CsMg4PAs2 [P4/mmm] by PBEsol (remark: doubtful) → static relative permittivity 14.1